{"compound": "C/Rh(111) (fcc) with one C adatom per cell", "system": "surface unit cell of area 100 Å²", "method": "r2SCAN", "average interfacial Rh-C bond length (added atoms to substrate) [Å]": 1.88}